SevenNet-l3i5+D3(BJ) (machine-learned potential) gives tetragonal YSc4GaN6 (P4mm) (+2% strain applied along the [001] axis) a volume of 11.7 A^3/atom.